Computed values

CsKBe2O3 in C2/m was studied in DFT-HSE06, where its calculated band gap equals 3.8 eV. Mg₇Ni₅O₉(OH)₃F₃ in P3m1 was studied in r²SCAN+U (remark: the magnetic order is undecided), where its largest atomic moment equals 1.68 μB and its magnetisation equals 0.00 T.